DFT results

Task: estimate the r2SCAN + spin-orbit coupling result for AgBi2RhO6 (R3).
Answer: valence-band spin splitting 81 meV, spin-splitting coefficient α_VB 0.45 eV Å, conduction band spin-splitting energy 61 meV and conduction-band spin-splitting coefficient α 0.44 eV Å

Task: estimate the r2SCAN result for Sn2GeSi (I-42d).
Answer: n(Ge 4p) per atom summed over filled states 2.8, occupied Ge 4p band center relative to the valence band maximum -3.12 eV, n(Si 3p) per atom summed over filled states 2.9 and occupied Si 3p band center relative to the valence band maximum -3.31 eV

Task: estimate the r2SCAN+rVV10 result for SeF (P1).
Answer: slope of E_g versus pressure -134 meV/GPa, calculated volumetric deformation potential of the energy gap 1.62 eV, calculated volume deformation potential of the minimum direct band gap 1.83 eV and bulk modulus under hydrostatic loading 12.1 GPa

Task: estimate the r2SCAN+U result for FeGaO3 (gallium ferrite) (P1).
Answer: E_form -1.92 eV atom⁻¹